Sc4Mn2Fe2Si3Ge in Pm (2 + 2 superlattice) was studied in PBEsol+DMFT, where its largest lasting moment of a d shell in the paramagnet equals 2.759 μB and its largest instantaneous moment of a d shell equals 3.136 μB.

GaCo2Ge in Fm-3m was studied in PBEsol+DMFT, where its largest lasting moment of a d shell in the paramagnet equals 0.346 μB, its largest instantaneous moment of a d shell equals 1.374 μB and its mass enhancement of the quasiparticles equals 1.649.